Ag4Ge2Te5 in R-3m / r2SCAN+rVV10 / electronic density of states at the Fermi level N(EF) 0.43 per eV per atom